Relaxed structures from a DFT study of an adlayer of EtCp on Co/Si-terminated CoSi2(110)

They can include metastable forms and reference structures, such as a clean host or a free molecule. Learned potentials proposed many of the starting structures, and made any amorphous part.

A slab (C42Co30H54Si60), relaxed in rev-vdW-DF2 with the first 54 atoms held:
186
Lattice="11.3475 0 0 -3.7825 10.6985 0 0 0 27.5" pbc="T T F"
Co 0 0 6
Si 6.935 0.446 6
Si 9.456 1.337 6
Co 5.043 1.783 6
Si 0.63 2.229 6
Si 3.152 3.12 6
Co -1.261 3.566 6
Si 5.674 4.012 6
Si 8.195 4.904 6
Co 3.783 5.349 6
Si -0.63 5.795 6
Si 1.891 6.687 6
Co -2.522 7.132 6
Si 4.413 7.578 6
Si 6.935 8.47 6
Co 2.522 8.915 6
Si -1.891 9.361 6
Si 0.63 10.253 6
Si 1.261 0.446 7.891
Co 8.195 0.892 7.891
Si 3.783 1.337 7.891
Si 6.304 2.229 7.891
Co 1.891 2.675 7.891
Si 8.826 3.12 7.891
Si 0 4.012 7.891
Co 6.935 4.458 7.891
Si 2.522 4.904 7.891
Si 5.043 5.795 7.891
Co 0.63 6.241 7.891
Si 7.565 6.687 7.891
Si -1.261 7.578 7.891
Co 5.674 8.024 7.891
Si 1.261 8.47 7.891
Si 3.782 9.361 7.891
Co -0.63 9.807 7.891
Si 6.304 10.253 7.891
Co 0 0 9.783
Si 6.935 0.446 9.783
Si 9.456 1.337 9.783
Co 5.043 1.783 9.783
Si 0.63 2.229 9.783
Si 3.152 3.12 9.783
Co -1.261 3.566 9.783
Si 5.674 4.012 9.783
Si 8.195 4.904 9.783
Co 3.783 5.349 9.783
Si -0.63 5.795 9.783
Si 1.891 6.687 9.783
Co -2.522 7.132 9.783
Si 4.413 7.578 9.783
Si 6.935 8.47 9.783
Co 2.522 8.915 9.783
Si -1.891 9.361 9.783
Si 0.63 10.253 9.783
Si 3.761 1.342 11.636
Si 2.501 4.908 11.636
Si 1.24 8.475 11.636
Si 1.232 0.425 11.68
Co 8.202 0.897 11.714
Si 6.279 2.214 11.671
Co 1.888 2.666 11.693
Si 8.822 3.138 11.661
Si -0.028 3.992 11.68
Co 6.942 4.463 11.713
Si 5.018 5.78 11.671
Co 0.627 6.232 11.693
Si 7.561 6.704 11.661
Si -1.289 7.558 11.68
Co 5.681 8.029 11.714
Si 3.757 9.347 11.671
Co -0.634 9.798 11.693
Si 6.3 10.27 11.661
Si 6.821 0.407 13.4
Si 0.557 2.214 13.45
Si 5.56 3.973 13.4
Si 4.299 7.539 13.4
Co 4.982 1.722 13.535
Si 3.171 3.083 13.542
Co 3.721 5.288 13.535
Si -0.704 5.781 13.45
Si 1.91 6.649 13.542
Co 2.46 8.854 13.535
Si -1.965 9.347 13.45
Si 0.649 10.216 13.542
Si 9.518 1.306 13.559
Co 10.069 3.519 13.565
Si 8.257 4.872 13.558
Co 8.808 7.085 13.565
Si 6.996 8.438 13.558
Co 7.547 10.652 13.565
H 4.516 1.461 15.18
H 7.157 2.308 15.223
H 9.661 3.305 15.209
H 3.255 5.027 15.18
H 5.896 5.874 15.223
H 8.4 6.871 15.209
H 1.994 8.593 15.18
H 4.635 9.44 15.223
H 7.139 10.437 15.209
C 9.954 0.424 15.306
C 3.643 2.257 15.296
C 8.693 3.991 15.306
C 2.382 5.823 15.296
C 7.432 7.557 15.306
C 1.122 9.39 15.296
H 1.975 0.715 15.525
H 0.714 4.281 15.525
H -0.547 7.847 15.525
C 7.596 3.12 15.798
C 6.335 6.686 15.798
C 5.074 10.252 15.798
C 2.523 1.543 15.969
C 1.262 5.109 15.969
C 0.002 8.675 15.969
H 6.224 0.313 16.189
H 4.964 3.879 16.189
H 3.703 7.445 16.19
C 4.112 3.218 16.323
C 2.851 6.784 16.323
C 1.59 10.35 16.323
C 10.255 1.307 16.47
H -0.29 2.044 16.475
C 8.995 4.874 16.47
H -1.551 5.61 16.475
C 7.734 8.44 16.47
H -2.811 9.176 16.475
C 7.282 3.485 17.071
C 6.022 7.051 17.071
C 4.761 10.617 17.071
C 2.367 2.063 17.223
C 1.106 5.628 17.223
C -0.154 9.195 17.223
C 9.414 0.99 17.505
C 3.368 3.083 17.464
C 8.153 4.556 17.505
C 2.107 6.649 17.464
C 6.893 8.122 17.505
C 0.847 10.216 17.464
H 6.506 3.033 17.69
H 5.245 6.6 17.69
H 3.984 10.165 17.69
H 1.604 1.754 17.935
H 0.343 5.32 17.935
H -0.917 8.886 17.935
H 5.064 1.31 18.524
H -0.812 3.332 18.509
H 3.803 4.876 18.524
H -2.072 6.898 18.509
H 2.542 8.442 18.524
H -3.333 10.464 18.509
C 4.895 0.246 18.755
C 3.634 3.812 18.755
C 2.373 7.378 18.755
C 9.328 1.567 18.885
C 8.067 5.133 18.885
C 6.807 8.699 18.885
H 8.346 2.064 18.986
H 7.086 5.63 18.986
H 5.825 9.197 18.986
H 4.592 3.448 19.176
H 3.331 7.014 19.176
H 2.071 10.581 19.176
H 0.06 2.015 19.328
C 10.442 2.534 19.261
H -1.201 5.581 19.329
C 9.181 6.1 19.261
H -2.461 9.148 19.328
C 7.921 9.666 19.261
H 2.841 0.46 19.444
H 1.58 4.026 19.444
H 0.318 7.592 19.444
H 9.299 0.732 19.611
H 8.038 4.298 19.611
H 6.778 7.865 19.611
C 3.811 0.111 19.821
C 2.55 3.677 19.821
C 1.289 7.243 19.821
H 2.427 2.633 20.143
H 1.166 6.199 20.143
H -0.094 9.766 20.143
H 10.25 3.003 20.238
H 8.989 6.57 20.238
H 7.729 10.136 20.237
H 4.066 0.705 20.712
H 2.805 4.271 20.712
H 1.543 7.837 20.712

A slab (C42Co30H54Si60), relaxed in rev-vdW-DF2 with the first 54 atoms held:
186
Lattice="11.3475 0 0 -3.7825 10.6985 0 0 0 27.5" pbc="T T F"
Co 0 0 6
Si 6.935 0.446 6
Si 9.456 1.337 6
Co 5.043 1.783 6
Si 0.63 2.229 6
Si 3.152 3.12 6
Co -1.261 3.566 6
Si 5.674 4.012 6
Si 8.195 4.904 6
Co 3.783 5.349 6
Si -0.63 5.795 6
Si 1.891 6.687 6
Co -2.522 7.132 6
Si 4.413 7.578 6
Si 6.935 8.47 6
Co 2.522 8.915 6
Si -1.891 9.361 6
Si 0.63 10.253 6
Si 1.261 0.446 7.891
Co 8.195 0.892 7.891
Si 3.783 1.337 7.891
Si 6.304 2.229 7.891
Co 1.891 2.675 7.891
Si 8.826 3.12 7.891
Si 0 4.012 7.891
Co 6.935 4.458 7.891
Si 2.522 4.904 7.891
Si 5.043 5.795 7.891
Co 0.63 6.241 7.891
Si 7.565 6.687 7.891
Si -1.261 7.578 7.891
Co 5.674 8.024 7.891
Si 1.261 8.47 7.891
Si 3.782 9.361 7.891
Co -0.63 9.807 7.891
Si 6.304 10.253 7.891
Co 0 0 9.783
Si 6.935 0.446 9.783
Si 9.456 1.337 9.783
Co 5.043 1.783 9.783
Si 0.63 2.229 9.783
Si 3.152 3.12 9.783
Co -1.261 3.566 9.783
Si 5.674 4.012 9.783
Si 8.195 4.904 9.783
Co 3.783 5.349 9.783
Si -0.63 5.795 9.783
Si 1.891 6.687 9.783
Co -2.522 7.132 9.783
Si 4.413 7.578 9.783
Si 6.935 8.47 9.783
Co 2.522 8.915 9.783
Si -1.891 9.361 9.783
Si 0.63 10.253 9.783
Si 3.765 1.345 11.641
Si 2.503 4.911 11.639
Si 1.244 8.479 11.643
Si 1.232 0.426 11.68
Co 8.202 0.897 11.707
Si 6.278 2.215 11.673
Co 1.89 2.667 11.694
Si 8.82 3.139 11.658
Si -0.027 3.996 11.678
Co 6.939 4.463 11.712
Si 5.015 5.782 11.675
Co 0.628 6.237 11.695
Si 7.561 6.703 11.66
Si -1.289 7.559 11.681
Co 5.682 8.025 11.709
Si 3.76 9.345 11.671
Co -0.632 9.802 11.699
Si 6.296 10.267 11.655
Si 6.831 0.412 13.405
Si 0.553 2.214 13.439
Si 5.564 3.98 13.408
Si -0.707 5.783 13.449
Si 4.314 7.554 13.418
Si -1.973 9.343 13.443
Co 4.989 1.727 13.541
Si 3.176 3.083 13.549
Co 3.724 5.291 13.54
Si 1.919 6.657 13.537
Co 2.474 8.862 13.542
Si 0.661 10.22 13.547
Si 9.511 1.31 13.552
Co 10.065 3.523 13.559
Si 8.252 4.874 13.556
Co 8.803 7.086 13.566
Si 6.986 8.435 13.563
Co 7.533 10.646 13.559
H 4.553 1.484 15.196
H 7.137 2.319 15.233
H 9.64 3.299 15.21
H 3.249 5.022 15.175
H 5.884 5.888 15.249
H 8.396 6.863 15.21
H 2.005 8.583 15.178
H 7.108 10.393 15.187
C 9.982 0.458 15.302
C 3.65 2.247 15.306
C 8.681 3.994 15.308
C 2.382 5.826 15.29
C 7.436 7.558 15.311
C 1.144 9.391 15.3
H 4.563 9.57 15.42
H 2.016 0.662 15.46
H 0.701 4.296 15.51
H -0.546 7.871 15.522
C 7.577 3.134 15.802
C 6.33 6.703 15.813
C 2.532 1.494 15.934
C 5.086 10.386 15.916
C 1.254 5.119 15.958
C 0.014 8.69 15.97
H 6.278 0.284 16.203
H 3.711 7.435 16.19
H -0.106 2.075 16.291
H 4.899 3.893 16.26
C 2.855 6.779 16.32
C 1.629 10.338 16.331
C 10.404 1.386 16.378
C 4.065 3.204 16.362
C 8.989 4.879 16.47
H -1.55 5.609 16.473
C 7.75 8.447 16.467
H -2.787 9.175 16.463
C 7.27 3.502 17.077
C 6.022 7.086 17.083
C 8.659 0.157 17.181
C 2.326 1.987 17.192
C 1.097 5.639 17.212
C -0.137 9.209 17.225
C 9.625 1.193 17.488
C 3.289 3.029 17.477
C 8.144 4.572 17.505
C 2.108 6.649 17.459
C 6.907 8.15 17.507
C 0.879 10.214 17.469
H 6.493 3.054 17.699
H 5.241 6.649 17.708
H 1.55 1.65 17.878
H 0.327 5.335 17.919
H -0.906 8.913 17.934
H 4.1 10.501 17.859
H 5.1 1.306 18.53
H -1.929 6.82 18.544
H 2.548 8.439 18.521
H -3.186 10.417 18.506
H 9.802 2.985 18.627
H 3.626 4.807 18.601
C 4.929 0.242 18.761
C 9.787 1.898 18.809
C 3.464 3.735 18.795
C 2.381 7.374 18.75
C 8.062 5.155 18.884
C 6.83 8.743 18.881
H 7.121 5.73 18.956
H 5.881 9.303 18.955
H -0.565 1.657 19.224
H 3.342 7.01 19.164
H 2.103 10.574 19.183
H 4.399 3.377 19.27
H 1.357 3.868 19.345
C -2.109 6.031 19.29
C -3.354 9.644 19.27
H 2.874 0.451 19.446
H -1.189 5.435 19.382
H -2.426 9.065 19.377
H 7.714 1.804 19.488
H 0.331 7.582 19.455
H 7.946 4.327 19.606
H 6.735 7.919 19.613
C 3.845 0.109 19.827
C 2.313 3.549 19.784
C 1.304 7.231 19.823
C 8.723 1.56 19.852
H 8.734 0.488 20.108
H 2.207 2.498 20.086
H 1.184 6.184 20.135
H -0.055 9.766 20.156
H -3.544 10.146 20.231
H -2.288 6.515 20.262
H 4.097 0.711 20.713
H 2.484 4.139 20.697
H 1.564 7.817 20.716
H 8.895 2.122 20.782

A slab (C42Co30H54Si60), relaxed in rev-vdW-DF2 with the first 54 atoms held:
186
Lattice="11.3475 0 0 -3.7825 10.6985 0 0 0 27.5" pbc="T T F"
Co 0 0 6
Si 6.935 0.446 6
Si 9.456 1.337 6
Co 5.043 1.783 6
Si 0.63 2.229 6
Si 3.152 3.12 6
Co -1.261 3.566 6
Si 5.674 4.012 6
Si 8.195 4.904 6
Co 3.783 5.349 6
Si -0.63 5.795 6
Si 1.891 6.687 6
Co -2.522 7.132 6
Si 4.413 7.578 6
Si 6.935 8.47 6
Co 2.522 8.915 6
Si -1.891 9.361 6
Si 0.63 10.253 6
Si 1.261 0.446 7.891
Co 8.195 0.892 7.891
Si 3.783 1.337 7.891
Si 6.304 2.229 7.891
Co 1.891 2.675 7.891
Si 8.826 3.12 7.891
Si 0 4.012 7.891
Co 6.935 4.458 7.891
Si 2.522 4.904 7.891
Si 5.043 5.795 7.891
Co 0.63 6.241 7.891
Si 7.565 6.687 7.891
Si -1.261 7.578 7.891
Co 5.674 8.024 7.891
Si 1.261 8.47 7.891
Si 3.782 9.361 7.891
Co -0.63 9.807 7.891
Si 6.304 10.253 7.891
Co 0 0 9.783
Si 6.935 0.446 9.783
Si 9.456 1.337 9.783
Co 5.043 1.783 9.783
Si 0.63 2.229 9.783
Si 3.152 3.12 9.783
Co -1.261 3.566 9.783
Si 5.674 4.012 9.783
Si 8.195 4.904 9.783
Co 3.783 5.349 9.783
Si -0.63 5.795 9.783
Si 1.891 6.687 9.783
Co -2.522 7.132 9.783
Si 4.413 7.578 9.783
Si 6.935 8.47 9.783
Co 2.522 8.915 9.783
Si -1.891 9.361 9.783
Si 0.63 10.253 9.783
Co 8.231 0.881 11.615
Si 6.311 2.219 11.647
Co 6.97 4.447 11.615
Si 5.05 5.785 11.647
Co 5.71 8.013 11.615
Si 3.79 9.352 11.647
Si 3.758 1.349 11.652
Si 8.86 3.116 11.698
Si 2.497 4.915 11.652
Si 7.599 6.683 11.698
Si 1.236 8.482 11.652
Si 6.338 10.249 11.698
Si 1.196 0.424 11.751
Co 1.855 2.668 11.759
Si -0.065 3.99 11.751
Co 0.595 6.234 11.759
Si -1.325 7.557 11.751
Co -0.666 9.8 11.759
Si 6.918 0.456 13.412
Si 5.657 4.022 13.412
Si 4.396 7.588 13.412
Si 9.409 1.282 13.494
Co 5.064 1.764 13.509
Si 0.521 2.198 13.535
Si 3.27 3.13 13.509
Si 8.148 4.849 13.494
Co 3.804 5.331 13.509
Si -0.74 5.764 13.535
Si 2.009 6.697 13.509
Si 6.887 8.415 13.494
Co 2.543 8.897 13.509
Si -2.001 9.33 13.535
Si 0.748 10.263 13.509
Co 9.97 3.522 13.749
Co 8.71 7.088 13.749
Co 7.449 10.654 13.749
H 4.596 1.469 15.167
H 3.335 5.035 15.167
H 2.075 8.601 15.167
C 3.819 2.351 15.272
C 2.558 5.918 15.272
C 1.298 9.483 15.272
H 7.345 2.413 15.37
H 6.084 5.979 15.37
H 4.823 9.546 15.369
H 1.979 1.04 15.543
H 0.719 4.606 15.543
H -0.542 8.172 15.543
H 10.02 2.2 15.805
C 9.457 3.151 15.828
H 8.76 5.766 15.805
C 8.196 6.717 15.828
H 7.499 9.332 15.805
C 6.935 10.283 15.828
C 2.603 1.835 15.945
C 1.342 5.401 15.945
C 0.081 8.967 15.945
C 8.001 2.974 16.034
C 6.74 6.54 16.034
C 5.479 10.106 16.034
H 6.574 0.288 16.091
H 5.313 3.854 16.091
H 4.053 7.421 16.091
C 4.378 3.319 16.238
C 3.117 6.886 16.238
C 1.856 10.452 16.238
C 11.149 0.337 17.015
C 9.889 3.903 17.015
C 8.628 7.469 17.015
C 2.458 2.494 17.138
C 1.197 6.06 17.139
C -0.064 9.626 17.139
C 7.643 3.553 17.223
C 6.382 7.119 17.224
C 5.121 10.685 17.223
H 0.843 0.531 17.255
H -0.418 4.097 17.255
H -1.679 7.664 17.255
C 3.58 3.379 17.352
C 2.32 6.946 17.352
C 1.059 10.512 17.352
H 7.906 0.03 17.657
H 6.645 3.597 17.657
H 5.385 7.162 17.657
H 1.622 2.379 17.823
H 0.362 5.945 17.824
H -0.899 9.511 17.824
C 10.073 0.535 17.859
C 8.812 4.101 17.859
C 7.551 7.668 17.859
H 5.444 1.615 18.315
H 4.182 5.181 18.315
H 2.922 8.748 18.315
C 5.154 0.591 18.602
C 3.893 4.157 18.602
C 2.633 7.724 18.602
H 6.06 0.154 19.066
H 0.082 2.71 19.137
H 4.798 3.72 19.066
H -1.178 6.276 19.137
H 3.538 7.287 19.066
H -2.439 9.842 19.137
H 3.117 1.042 19.221
H 1.856 4.607 19.221
H 0.596 8.175 19.221
C 10.002 1.086 19.253
H 9.121 1.749 19.308
C 8.742 4.653 19.253
H 7.861 5.316 19.307
C 7.481 8.219 19.253
H 6.6 8.882 19.308
C 4.042 0.63 19.647
C 2.781 4.195 19.647
C 1.521 7.763 19.647
H 0.778 1.19 19.752
C -0.117 1.829 19.76
H -0.482 4.757 19.752
C -1.378 5.395 19.76
H -1.743 8.323 19.752
C -2.639 8.961 19.76
H 9.771 0.249 19.942
H 8.511 3.816 19.942
H 7.25 7.382 19.942
H 2.555 3.192 20.036
H 1.295 6.76 20.036
H 0.034 10.326 20.036
H 4.334 1.261 20.5
H 3.072 4.826 20.5
H 1.812 8.393 20.5
H -0.266 2.177 20.794
H -1.526 5.743 20.794
H -2.787 9.309 20.794

A slab (C42Co30H54Si60), relaxed in rev-vdW-DF2 with the first 54 atoms held:
186
Lattice="11.3475 0 0 -3.7825 10.6985 0 0 0 27.5" pbc="T T F"
Co 0 0 6
Si 6.935 0.446 6
Si 9.456 1.337 6
Co 5.043 1.783 6
Si 0.63 2.229 6
Si 3.152 3.12 6
Co -1.261 3.566 6
Si 5.674 4.012 6
Si 8.195 4.904 6
Co 3.783 5.349 6
Si -0.63 5.795 6
Si 1.891 6.687 6
Co -2.522 7.132 6
Si 4.413 7.578 6
Si 6.935 8.47 6
Co 2.522 8.915 6
Si -1.891 9.361 6
Si 0.63 10.253 6
Si 1.261 0.446 7.891
Co 8.195 0.892 7.891
Si 3.783 1.337 7.891
Si 6.304 2.229 7.891
Co 1.891 2.675 7.891
Si 8.826 3.12 7.891
Si 0 4.012 7.891
Co 6.935 4.458 7.891
Si 2.522 4.904 7.891
Si 5.043 5.795 7.891
Co 0.63 6.241 7.891
Si 7.565 6.687 7.891
Si -1.261 7.578 7.891
Co 5.674 8.024 7.891
Si 1.261 8.47 7.891
Si 3.782 9.361 7.891
Co -0.63 9.807 7.891
Si 6.304 10.253 7.891
Co 0 0 9.783
Si 6.935 0.446 9.783
Si 9.456 1.337 9.783
Co 5.043 1.783 9.783
Si 0.63 2.229 9.783
Si 3.152 3.12 9.783
Co -1.261 3.566 9.783
Si 5.674 4.012 9.783
Si 8.195 4.904 9.783
Co 3.783 5.349 9.783
Si -0.63 5.795 9.783
Si 1.891 6.687 9.783
Co -2.522 7.132 9.783
Si 4.413 7.578 9.783
Si 6.935 8.47 9.783
Co 2.522 8.915 9.783
Si -1.891 9.361 9.783
Si 0.63 10.253 9.783
Si 3.763 1.346 11.637
Si 2.503 4.915 11.641
Si 1.246 8.48 11.648
Si 6.292 10.265 11.649
Si 1.228 0.426 11.681
Co 8.2 0.893 11.7
Si 6.28 2.215 11.669
Co 1.883 2.67 11.695
Si 8.818 3.136 11.656
Si -0.032 3.999 11.68
Co 6.943 4.462 11.707
Si 5.019 5.781 11.672
Co 0.628 6.239 11.7
Si 7.561 6.702 11.661
Si -1.29 7.559 11.684
Co 5.681 8.024 11.707
Si 3.758 9.344 11.674
Co -0.634 9.804 11.706
Si 6.837 0.419 13.412
Si 0.538 2.209 13.43
Si 5.575 3.985 13.412
Si 4.318 7.554 13.421
Si -1.985 9.338 13.437
Co 4.995 1.73 13.531
Si 3.188 3.092 13.519
Co 3.737 5.295 13.537
Si -0.709 5.781 13.452
Co 2.481 8.862 13.548
Si 0.672 10.217 13.548
Si 9.494 1.309 13.55
Co 10.053 3.52 13.561
Si 8.244 4.876 13.561
Si 1.925 6.653 13.55
Co 8.796 7.085 13.57
Si 6.977 8.432 13.569
Co 7.517 10.642 13.554
H 4.537 1.47 15.16
H 9.612 3.286 15.211
H 3.31 5.032 15.178
H 8.372 6.862 15.221
H 2.034 8.63 15.202
H 7.084 10.397 15.189
C 9.95 0.452 15.299
H 1.992 0.649 15.334
C 3.632 2.235 15.258
H 7.089 2.373 15.295
C 8.678 4.008 15.319
C 2.408 5.796 15.293
H 5.851 5.921 15.311
C 7.426 7.573 15.326
C 1.148 9.403 15.316
H 4.546 9.549 15.402
H 0.789 4.197 15.469
H -0.499 7.832 15.506
C 2.492 1.475 15.834
C 7.556 3.187 15.843
C 1.297 5.04 15.933
C 6.313 6.742 15.856
C 5.053 10.372 15.902
C 0.02 8.674 15.96
H 6.195 0.36 16.244
H 3.639 7.467 16.23
H -0.169 2.086 16.298
C 4.029 3.157 16.348
H 4.879 3.833 16.289
C 2.821 6.76 16.341
C 10.351 1.384 16.38
H -1.491 5.607 16.438
H -2.762 9.193 16.437
C 1.571 10.378 16.354
C 9.025 4.905 16.459
C 7.765 8.477 16.463
C 2.248 1.946 17.092
C 7.273 3.594 17.113
C 6.024 7.153 17.122
C 8.61 0.139 17.166
C 1.085 5.546 17.183
C -0.201 9.216 17.193
C 3.216 2.964 17.432
C 2.034 6.611 17.449
C 9.564 1.183 17.483
C 8.188 4.642 17.512
C 6.933 8.209 17.519
C 0.771 10.262 17.457
H 1.458 1.596 17.754
H 6.486 3.188 17.751
H 5.24 6.74 17.76
H 4.048 10.475 17.836
H 0.321 5.202 17.877
H -0.983 8.91 17.884
H 5.319 1.234 18.523
H -1.787 6.859 18.496
H 2.716 8.341 18.456
H -3.094 10.462 18.491
H 9.757 2.967 18.631
H 3.384 4.703 18.639
C 4.631 0.392 18.706
C 2.097 7.458 18.682
C 9.709 1.881 18.809
C 3.361 3.614 18.778
H 3.64 0.838 18.875
C 8.152 5.245 18.885
H 1.083 7.841 18.875
C 6.885 8.82 18.888
H 7.228 5.845 18.968
H 5.947 9.399 18.965
H 10.686 1.61 19.249
H 4.349 3.346 19.198
C -1.991 6.1 19.265
C -3.282 9.707 19.268
H 7.615 1.828 19.431
H 1.278 3.533 19.428
H -1.087 5.483 19.382
H -2.364 9.117 19.399
H 8.028 4.429 19.62
H 6.779 8.006 19.63
C 8.61 1.565 19.823
C 2.276 3.237 19.786
H 3.647 6.457 19.873
H 2.281 9.974 19.942
H 2.253 2.151 19.971
C 2.603 6.796 19.968
C 1.26 10.375 19.999
H 8.591 0.494 20.08
H 1.987 5.93 20.246
H -2.162 6.618 20.221
H 0.581 9.541 20.237
H -3.475 10.232 20.216
H 5.006 0.385 20.841
H 8.766 2.126 20.756
H 2.451 3.729 20.754
H 2.561 7.515 20.8
